Simulation summary

CoOs₂F₁₂ (P1̄, No. 2) by r2SCAN+U+rVV10 → abs(C_Q) for Os 8.13 MHz, highest Os NQR frequency 4.21 MHz
R3m InSe(0001) on F-43m BAs(111)B by r2SCAN+rVV10 → interface dipole Δ -0.21 eV
Ca₂IrPd₃Sb₄ (P4̄m2, No. 115) by r²SCAN → abs(C_Q) for Ir 165 MHz, highest Ir NQR frequency 82.6 MHz
Sc₂AuZn (P4/mmm, No. 123) by r²SCAN → abs(C_Q) for Au 171 MHz, highest Au NQR frequency 85.3 MHz
CdGa4Sb4S (R3m) by r2SCAN+rVV10 → rms vibrational amplitude of cadmium along a single axis at T = 0 K 0.046 Å, rms vibrational amplitude of gallium along a single axis at T = 0 K 0.045 Å, rms vibrational amplitude of antimony along a single axis at T = 0 K 0.039 Å, rms vibrational amplitude of sulfur along a single axis at T = 0 K 0.054 Å
CaFe2Ga9 (P6/mmm) by r²SCAN → Curie-Weiss temperature θ_CW -6.1 K
La₂Nb₂O₅Se₂ (I4/mmm, No. 139) by r²SCAN → Curie-Weiss temperature θ_CW 387 K
Ba₃Cu (Cmcm, No. 63) by r2SCAN+rVV10 → ω_p 1.29 eV, v_F,rms 2.38 ×10⁵ m/s, electrical resistivity times electron MFP 75.3 ×10⁻¹⁶ Ω m², smallest principal plasma frequency 1.09 eV, maximum plasma frequency 1.51 eV, ρλ along the most favorable axis 62.6 ×10⁻¹⁶ Ω m²
AuGaSe₂ (Cc, No. 9), gold-197 Mössbauer spectra by r2SCAN+rVV10 → quadrupole splitting (QS) at the Au site -4.36 mm/s, principal component of the electric field gradient at the gold site -40.9 ×10²¹ V/m², EFG asymmetry (Au) 0.19
tin sesquisulfide (001) [Pnma]/GST124(0001) [R3̄m] heterojunction by r2SCAN+rVV10 with HSE06 band edges (remark: this method missed its lab check) → conduction band offset ΔE_c (positive if lower in GeSb₂Te₄) 0.35 eV
3R-WSe₂, nickel at the tungsten position (Ni_W) by HSE06 → (1-/0) thermodynamic transition level above the valence band edge 0.71 eV, (1-/0) thermodynamic transition level below the conduction band edge 0.83 eV, (2-/1-) thermodynamic transition level above the valence band edge 1.07 eV, (2-/1-) thermodynamic transition level below the conduction band edge 0.47 eV, (3-/2-) thermodynamic transition level above the valence band edge 1.50 eV, (3-/2-) thermodynamic transition level below the conduction band edge 0.04 eV
La₂PdAu (P2₁/m, No. 11), gold-197 Mössbauer spectra by r²SCAN → quadrupole splitting (QS) at the Au site 1.88 mm/s, principal component of the electric field gradient at the gold site 17.7 ×10²¹ V/m², EFG asymmetry (Au) 0.06
CrMn₆Co₅ (Cmmm, No. 65) by r2SCAN + spin-orbit coupling → magnetocrystalline anisotropy K 0.053 MJ/m³, MAE 0.0039 meV per magnetic atom, μ₀H_a 0.077 T, magnetic hardness parameter κ 0.15, upper limit of the energy product 102 kJ/m³
SrIrSn2 (Cmcm) by r²SCAN → abs(C_Q) for Ir 193 MHz, highest Ir NQR frequency 96.8 MHz
Cr4Ir5Zn (P4/mmm) by r2SCAN + spin-orbit coupling → magnetocrystalline anisotropy K -15.6 MJ/m³, MAE -3.3 meV per magnetic atom
Bi₂Sb₂Te₃Se₃ (R3m, No. 160), electron carriers by r2SCAN + spin-orbit coupling (remark: The undoped crystal's own electrons and holes change the coefficient by 10 μV/K or more up to 10¹⁹ per cm³ at 300 K, up to 10¹⁹ at 600 K and up to 10²⁰ at 900 K, and the second set's often at heavier doping and lower temperature too. Those values, of which some even have their sign reversed, hang on the gap, and on giving electrons and holes the same relaxation time. r2SCAN usually makes a gap too narrow. HSE06 gives these bands a gap of 0.06 eV) → thermopower S with 1e+18 carriers/cm³ at 300 K -79 μV K⁻¹